Crystal & Symmetry & Theory & Remark & ΔE_mix vs. Cm Hf₂NbVN₄ and Cm Zr₂NbVN₄ [meV atom⁻¹] \\
\hline
Hf₃ZrNb₂V₂N₈ & P1 & r2SCAN+rVV10 & doubtful: it includes the strain energy of another functional's geometry & -2.032 \\